Calculated properties

crystal  case  method  d(H–B) at the defect [Å]  total magnetic moment (spin contribution) [μ_B]
cubic BN  vacancy-H pair (V_N–Hᵢ), trigonal C_3v center, charge q = 0  DFT (r2SCAN)  1.104  0